Calculated properties

CdZnGeO₄ [I2₁2₁2₁], neutral Ge vacancy, calculated in a cell of 28 atoms; vdW-DF-cx; net μ_spin per cell 4 Bohr magnetons; largest atomic spin magnetic moment 0.825 Bohr magnetons
BaCrO4 [I41/amd], (110) surface, 11.1 Å film; AM05; calculated Eg^dir 2.494 eV; vs expt.: bulk BaCrO4 (Pnma): band gap 2.63 eV
Pt2PdNi6 [P42/mnm]; DFT (PBEsol); bulk modulus B0 235 GPa
LiNbO3-type ZnTiO₃ [R3c], Cr dopant on a Ti site, 1 of 8 replaced; DFT (PBEsol); substitution energy E_sub 4.14 eV
Pb4SnS4Se [I4mm]; PET-MAD-S 1.6 (machine-learned potential); V/N 27.1 Å3/atom
Bi₆Se₄S₂Te₃ [P-1]; r2SCAN+D3(BJ); V/N 30.3 Å3/atom
YAu3Ga2 [P-1], neutral Ga interstitial, 24-atom cell, from the pure elements; SOGGA (remark: doubtful: it includes the strain energy of another functional's geometry); E_form 0.39 eV
AlHfNbO6 [P42nm]; hybrid DFT (HSE06); a-axis length 4.657 Å; cell parameter along the c axis 9.113 Å